MACE-MPA-0 (machine-learned potential) predicts that CdSn2ZnO4 in P4/nmm, no. 129 (remark: doubtful: it includes the strain energy of another functional's geometry) has a formation energy per atom of -1.21 eV per atom.
MACE-MPA-0 (machine-learned potential) predicts that BiIn2GaO6 in R3 has a modulus of rigidity (Hill average) of 50.71 GPa, a Young's modulus (Voigt–Reuss–Hill average) of 136.0 GPa, an elastic tensor component C11 of 237.5 GPa, an elastic tensor component C12 of 127.8 GPa, an elastic tensor component C13 of 100.2 GPa and an elastic tensor component C33 of 176.4 GPa.
PBE gives Mn6FePtN2 in P4/mmm, no. 123 (remark: doubtful) a formation energy per atom of -0.24 eV per atom.
PBEsol gives ordered W0.75Mo0.25O3 in P4mm, no. 99 (+1.5% (001) biaxial strain) an atomic volume of 14.2 Å3/atom.
RPBE gives Cr2CN in P-6m2 (-4.5% uniaxial strain along [0001]) a density of states within about 0.2 eV of the Fermi energy of 0.466 states/eV per atom.
PBEsol gives LiSbSe2 in Cm, no. 8 a volumetric mass density of 5.162 g/cm3, an average distance from each atom to its closest neighbor of 2.646 Å, a unit-cell parameter a of 5.675 Å, a lattice parameter b of 5.655 Å, a lattice parameter c of 5.748 Å and an angle β between the conventional lattice vectors a and c of 91.18 deg.
AM05 gives BST50 (BaSrTi2O6) in P4mm, no. 99 ((001) biaxial strain, ε∥ = +3%, ε⊥ = 0) an electron effective mass of 0.62 m0.
PBEsol predicts that open-framework Si (Si24) in Cmcm (+3% biaxial strain in the (100) plane) has a first-shell Si bond distance (max.) of 2.435 Å and a (100) out-of-plane strain of -1.203 %.